crystal	system	theory	remark	result
(CH3)3CNH2(ads) on NH-precovered Mo(110) with a NH areal density of 10.7 × 10^14 cm⁻²	A = 1.12 nm²	r²SCAN+rVV10//rev-vdW-DF2	the same calculation in rev-vdW-DF2 missed its lab check on clean surfaces	adsorption energy E_ads (negative = bound) -0.76 eV; change in adsorption energy relative to the clean surface (positive = weaker binding) 0.73 eV
Ru(hfac)2(CO)2 adsorbed on Ru(0001) precovered with 13.2 Al per nm²	1.59 nm² cell, hfac: hexafluoroacetylacetonate	r²SCAN+rVV10//rev-vdW-DF2	the same calculation in rev-vdW-DF2 missed its lab check on clean surfaces; the surface itself rearranges; an adsorbed state may be short-lived; the search may have missed a lower arrangement of the layer	adsorption energy E_ads (negative = bound) -3.21 eV
NF3 on amorphous HfO2 with fluorine at 6.7 per nm²	0.84 intact molecules per nm²	rev-vdW-DF2//r²SCAN+rVV10	not checked against measurements; one small patch, and a learned potential made the glass; the surface is metastable, as it has a lower form; at best metastable, as a reacted form is lower in r2SCAN+rVV10	adsorption energy (negative if bound) -0.35 eV
Mo(CO)6 adsorption complex on clean Al(111)	0.91 intact molecules per nm²	vdW-DF2	the same calculation in r2SCAN+rVV10 missed its lab check; at best metastable, as a reacted form is lower in r2SCAN+rVV10	adsorption energy (negative if bound) -0.37 eV